First-principles data

Crystal; Case; Method; Remark; Result
amorphous indium-zinc oxide (1:3 In:Zn); "Zn atom (with a share of the trapped electrons; neighbours O at 1.94 and 2.10 Å; nearest metal Zn at 2.40 Å; 4.4 Å from the defect) at an O vacancy holding one H (charge -1; as H on metal; the missing O was bonded to 2 In and 2 Zn; nearest metals Zn at 1.8 Å, In at 2.0 Å, In at 2.3 Å, Zn at 2.4 Å and Zn at 3.3 Å)"; HSE06 ΔSCF on r²SCAN geometries; "not checked against measurements; a learned potential made the glass; it may ionize in a larger cell; metals trap two of the electrons, and in HSE06 such forms are almost never as stable as charge +1; without the cell's charged background, about 0.2 eV higher per unit of positive charge"; E_B(Zn 2p) − ⟨E_B(Zn 2p, defect-free film)⟩ 0.11 eV
amorphous indium gallium zinc oxide with an atomic ratio of In:Ga:Zn = 1:3:6; "Zn atom (neighbours O at 1.88, 1.89, 1.92 and 2.11 Å; nearest metal Ga at 2.95 Å; 2.75 Å from the defect) at an O vacancy (charge +2; the missing O was bonded to 1 Ga and 3 Zn; nearest metals Zn at 2.0 Å, Zn at 2.5 Å, Zn at 2.7 Å, Ga at 2.8 Å and Ga at 3.1 Å)"; LAK ΔSCF on r²SCAN geometries; "not checked against measurements; a learned potential made the glass; includes a lasting rearrangement of the glass; without the cell's charged background, about 0.2 eV higher per unit of positive charge"; E_B(Zn 2p) − ⟨E_B(Zn 2p, defect-free film)⟩ -0.66 eV
amorphous InGaZnO4 cooled from the melt at 3 K/ps; "Zn atom (with a share of the trapped electrons; neighbours O at 2.01, 2.07 and 2.07 Å; nearest metal Ga at 2.40 Å; 1.41 Å from the defect) at an O vacancy holding one H (charge -1; as H on metal; the missing O was bonded to 2 In and 1 Zn; nearest metals Zn at 1.4 Å, Ga at 1.5 Å, In at 2.4 Å, Zn at 2.9 Å and Zn at 3.5 Å)"; LAK ΔSCF on r²SCAN geometries; "not checked against measurements; a learned potential made the glass; metals trap two of the electrons, and in HSE06 such forms are almost never as stable as charge +1; without the cell's charged background, about 0.2 eV higher per unit of positive charge"; E_B(Zn 2p) − ⟨E_B(Zn 2p, defect-free film)⟩ 0.04 eV
amorphous indium gallium zinc oxide with an atomic ratio of In:Ga:Zn = 1:1:4; "Zn atom (neighbours O at 1.93, 1.95 and 2.00 Å; H at 1.76 Å; nearest metal Zn at 3.08 Å; 1.76 Å from the defect) at an O vacancy holding one H (charge +1; as H on metal; the missing O was bonded to 1 In and 3 Zn; nearest metals Zn at 1.9 Å, Zn at 1.9 Å, Zn at 1.9 Å, In at 2.4 Å and Zn at 3.4 Å)"; HSE06 ΔSCF on r²SCAN geometries; "not checked against measurements; a learned potential made the glass; without the cell's charged background, about 0.2 eV higher per unit of positive charge"; E_B(Zn 2p) − ⟨E_B(Zn 2p, defect-free film)⟩ 0.38 eV
amorphous indium gallium zinc oxide with an atomic ratio of In:Ga:Zn = 2:1:1; "Zn atom (neighbours O at 1.89, 1.96, 1.97 and 2.04 Å; nearest metal In at 3.05 Å), defect-free, quenched sample 7"; r²SCAN ΔSCF; "not checked against measurements; a learned potential made the glass"; E_B(Zn 2p) − ⟨E_B(Zn 2p, defect-free film)⟩ -0.40 eV
amorphous indium gallium zinc oxide with an atomic ratio of In:Ga:Zn = 1:4:1; "Zn atom (neighbours O at 1.92, 1.96, 2.03 and 2.28 Å; nearest metal Ga at 2.90 Å), defect-free, quenched sample 1"; HSE06 ΔSCF on r²SCAN geometries; "not checked against measurements; a learned potential made the glass"; E_B(Zn 2p) − ⟨E_B(Zn 2p, defect-free film)⟩ 0.44 eV
zinc(II) oxide; S on the O site complexed with a Zn vacancy, charge 0, atom: Zn with 3 O at 1.97 to 1.98 Å and 1 S at 2.36 Å, 2.0 Å from the defect; HSE06 ΔSCF on r²SCAN geometries; such values missed their lab check, which had only other elements; Zn 2p binding energy shift with respect to the pristine bulk 0.31 eV
amorphous indium gallium zinc oxide with an atomic ratio of In:Ga:Zn = 1:1:2; "Zn atom (neighbours O at 1.93, 1.94, 1.96 and 2.11 Å; nearest metal Ga at 2.89 Å), defect-free, quenched sample 4"; r²SCAN ΔSCF; "not checked against measurements; a learned potential made the glass"; E_B(Zn 2p) − ⟨E_B(Zn 2p, defect-free film)⟩ -0.39 eV
amorphous indium gallium zinc oxide with an atomic ratio of In:Ga:Zn = 2:1:2; "Zn atom (neighbours O at 1.91, 1.92, 1.95 and 1.98 Å; nearest metal Zn at 2.81 Å; 2.4 Å from the defect) at interstitial H (charge +1; as a hydroxyl; nearest metals Zn at 2.4 Å, In at 2.5 Å, Ga at 2.5 Å, Ga at 2.5 Å and Zn at 2.6 Å)"; r²SCAN ΔSCF; "not checked against measurements; a learned potential made the glass; without the cell's charged background, about 0.2 eV higher per unit of positive charge"; E_B(Zn 2p) − ⟨E_B(Zn 2p, defect-free film)⟩ 0.05 eV
amorphous In-Zn oxide (In:Zn = 1:5); "Zn atom (with a share of the trapped electrons; neighbours O at 1.89, 1.92 and 2.05 Å; nearest metal Zn at 2.77 Å; 2.34 Å from the defect) at interstitial H (charge -1; as a hydroxyl; nearest metals Zn at 2.3 Å, Zn at 2.3 Å, In at 2.5 Å, Zn at 2.6 Å and Zn at 2.6 Å)"; HSE06 ΔSCF on r²SCAN geometries; "not checked against measurements; a learned potential made the glass; it may ionize in a larger cell; metals trap two of the electrons, and in HSE06 such forms are almost never as stable as charge +1; includes a lasting rearrangement of the glass; without the cell's charged background, about 0.2 eV higher per unit of positive charge"; E_B(Zn 2p) − ⟨E_B(Zn 2p, defect-free film)⟩ -0.62 eV
amorphous gallium-zinc oxide (1:5 Ga:Zn); "Zn atom (neighbours O at 1.86, 1.91 and 1.91 Å; nearest metal Zn at 2.80 Å; 2.41 Å from the defect) at an O vacancy (charge +2; the missing O was bonded to 4 Zn; nearest metals Zn at 1.9 Å, Zn at 2.4 Å, Zn at 2.7 Å, Zn at 2.8 Å and Ga at 3.1 Å)"; HSE06 ΔSCF on r²SCAN geometries; "not checked against measurements; a learned potential made the glass; includes a lasting rearrangement of the glass; without the cell's charged background, about 0.2 eV higher per unit of positive charge"; E_B(Zn 2p) − ⟨E_B(Zn 2p, defect-free film)⟩ 0.97 eV